With optB88-vdW//r2SCAN+rVV10, we obtain for the reaction MoOF3* + H2 → MoHOF2* + HF on amorphous Ta2O5 with an OH density of 4.7 per nm², holding the product of O-H* + MoOF4 → O-MoOF3* + HF (lateral cell area: 1.27 nm²) (remark: not checked against measurements; one patch of a glass that a learned potential made; the precursor's own reaction is doubtful; the slab has a lower form) an E(adsorbed products) − E(separated reactants) of 1.15 eV, an energy of the separated products relative to the separated reactants of 1.53 eV and a desorption energy of the gaseous by-product of 0.38 eV.

With r2SCAN+rVV10, we obtain for the reaction Ru(tmm)(CO)3 → Ru(tmm)(CO)2* + CO (Ru(tmm)(CO)3 = tricarbonyl(trimethylenemethane)ruthenium) at a full inhibitor layer of pyridine (bound by pyridine → C5H4N* + H*; 2.0 per nm²) on amorphous MoO3 with 4.1 OH/nm² (model of the native oxide on Mo) (lateral cell area: 1.46 nm²) (remark: not checked against measurements; one patch of a glass that a learned potential made) an E(adsorbed products) − E(separated reactants) of 0.58 eV.

With optB88-vdW//r2SCAN+rVV10, we obtain for the reaction MoOCl4 → MoOCl3* + Cl* on non-crystalline SiO2 with an areal fluorine density of 4.1 atoms nm⁻² (lateral cell area: 1.45 nm²) (remark: not checked against measurements; one patch of a glass that a learned potential made; the slab has a lower form) an E(adsorbed products) − E(separated reactants) of -1.03 eV.

Calculations on the reaction Ru(tmm)(CO)3 → Ru(tmm)(CO)2* + CO* (Ru(tmm)(CO)3 = tricarbonyl(trimethylenemethane)ruthenium) at a full inhibitor layer of diethyl disulfide (bound by Et2S2 → 2 C2H5S*; 2.8 per nm²), less one molecule per cell, on TiN(100) (clean surface) (lateral cell area: 1.78 nm²) with r2SCAN+rVV10 (remark: not checked against measurements; other bonds change too) yield an E(adsorbed products) − E(separated reactants) of 0.71 eV.

With optB88-vdW//r2SCAN+rVV10, we obtain for the reaction HfCl4 → HfCl3* + Cl* at a full inhibitor layer of aniline (bound by aniline → C6H6N* + ½ H2; 2.7 per nm²) on pristine W(110) (lateral cell area: 1.48 nm²) (remark: not checked against measurements) an E(adsorbed products) − E(separated reactants) of -1.03 eV.

Calculations on the reaction hexyne → C6H10* (in which the surface's O-H bond parts; hexyne = 3-hexyne) on native-oxide model for ruthenium consisting of a disordered RuO2 layer on Ru(0001) with 3.8 OH per square nanometre (lateral cell area: 1.57 nm²) with optB88-vdW//r2SCAN+rVV10 (remark: not checked against measurements; its electronic state is in doubt; one patch of a glass that a learned potential made) yield an E(adsorbed products) − E(separated reactants) of -3.16 eV.

With rev-vdW-DF2//r2SCAN+rVV10, we obtain for the reaction [C8H17S]* + RuO4 → [C8H17S]ORuO3* at a full inhibitor layer of 1-octanethiol (bound by OctSH → C8H17S* + ½ H2; 6.1 per nm²) on pristine Cu(111) (lateral cell area: 1.48 nm²) (remark: not checked against measurements) an E(adsorbed products) − E(separated reactants) of -0.16 eV.

Calculations on the reaction N-H* + MoO2Cl2 → N-MoO2Cl* + HCl at a full inhibitor layer of aniline (bound by aniline + NH2* → C6H6N* + NH3; 3.8 per nm²), less one molecule per cell, on amino-functionalized HfO2(001) (monoclinic phase, μ-NH2 coverage 3.8/nm², μ-OH coverage 3.8/nm²) (lateral cell area: 1.06 nm²) with ωB97M-V//r2SCAN+rVV10 (remark: not checked against measurements; the slab has a lower form) yield an E(adsorbed products) − E(separated reactants) of -1.38 eV and an energy of the separated products relative to the separated reactants of -0.73 eV.

With optB88-vdW//r2SCAN+rVV10, we obtain for the reaction O-H* + MoO2Cl2 → O-MoO2Cl* + HCl at a full inhibitor layer of butylphosphonic acid (bound by BuPO3H2 → PC4H10O3* + H*; 2.8 per nm²) on wz-CoO(0001) with 5.7 bridging OH nm⁻², as a model of the native oxide on cobalt (lateral cell area: 1.40 nm²) (remark: not checked against measurements; other bonds change too; this method nearly closes the oxide's gap) an E(adsorbed products) − E(separated reactants) of -1.00 eV and an energy of the separated products relative to the separated reactants of -0.49 eV.

Calculations on the reaction Ge2H6 → GeH2(GeH3)* + H* (opening one of the surface's Si-Si bonds) on Si(110), with one H on each top Si atom (1.25 nm² cell) with optB88-vdW//r2SCAN+rVV10 (remark: not checked against measurements; other bonds change too) yield an E(adsorbed products) − E(separated reactants) of 0.52 eV.

Calculations on the reaction C3H9Si* → CH3* + C2H6Si* at a full inhibitor layer of (diethylamino)trimethylsilane (bound by SiMe3(NEt2) → C4H10N* + SiC3H9*; 1.3 per nm²) on pristine Mo(110) (lateral cell area: 1.54 nm²) with RPBE//r2SCAN+rVV10 (remark: r2SCAN+rVV10 missed its lab check on layers' densities and losses; the products may lie far above their lowest places) yield a reaction energy before product desorption of 0.14 eV.

Calculations on the reaction GaCl3 → GaCl2* + Cl* at a full inhibitor layer of aniline (bound by aniline + OH* → C6H6N* + H2O; 4.5 per nm²), less one molecule per cell, on amorphous Al2O3 with 7.2 OH/nm² (lateral cell area: 1.11 nm²) with rev-vdW-DF2//r2SCAN+rVV10 (remark: not checked against measurements; one patch of a glass that a learned potential made; the slab has a lower form) yield an E(adsorbed products) − E(separated reactants) of -1.28 eV.

With optB88-vdW//r2SCAN+rVV10, we obtain for the reaction Ru(tmm)(CO)3 → Ru(tmm)(CO)2* + CO* (Ru(tmm)(CO)3 = tricarbonyl(trimethylenemethane)ruthenium) at a full inhibitor layer of aniline (bound by aniline → C6H6N* + ½ H2; 4.0 per nm²), less one molecule per cell, on Ru(0001), with a quarter layer of O in hcp hollows (2×2) (1.76 nm² cell) (remark: not checked against measurements) an E(adsorbed products) − E(separated reactants) of -0.86 eV.

Calculations on the reaction [C2H3O2]* + HfCl4 → Cl* + [C2H3O2]HfCl3* at a full inhibitor layer of acetic acid (bound by AcOH + OH* → C2H3O2* + H2O; 4.5 per nm²), less one molecule per cell, on hydroxylated m-ZrO2(-111), bridging OH coverage 4.5 nm⁻² (lateral cell area: 1.33 nm²) with rev-vdW-DF2//r2SCAN+rVV10 (remark: not checked against measurements; in the adsorbed product the ligand only bridges to the surface) yield an E(adsorbed products) − E(separated reactants) of -2.10 eV.

With r2SCAN+rVV10, we obtain for the reaction O-[C6H11]* + Hf(NMe2)4 → O-Hf(NMe2)3* + [C6H11]NMe2 (Hf(NMe2)4 = tetrakis(dimethylamido)hafnium) at a full inhibitor layer of 3-hexyne (bound by hexyne + H* → C6H11*; 2.7 per nm²) on amorphous WO3 with 4.1 OH per nm² (a model of tungsten's native oxide) (1.46 nm² cell) (remark: not checked against measurements; a surface atom is drawn up, over an unknown barrier; one patch of a glass that a learned potential made) an E(adsorbed products) − E(separated reactants) of 0.14 eV and an energy of the separated products relative to the separated reactants of -0.54 eV.

With rev-vdW-DF2//r2SCAN+rVV10, we obtain for the reaction Ru(EtCp)(dmpd) → C14H19Ru* + H* (by C-H scission; Ru(EtCp)(dmpd) = (2,4-dimethylpentadienyl)(ethylcyclopentadienyl)ruthenium) on pristine Pt(111) (lateral cell area: 1.07 nm²) (remark: not checked against measurements; its electronic state is in doubt) an energy of the adsorbed products relative to the separated reactants, with surface annealing of -2.35 eV.